Simulation summary

- wurtzite GaN in P63mc, Ru on Ga's site, charge +2, spin 1/2, about Cs symmetry, nucleus: Ga with 4 N at 1.92 to 2.05 Å, 3.24 Å from the atom with the most spin, mean of 2 alike: PBEsol on HSE06 geometries e²qQ/h for ⁶⁹Ga 30.8 MHz, N↑ − N↓ in the atom's Voronoi cell 0.012 electrons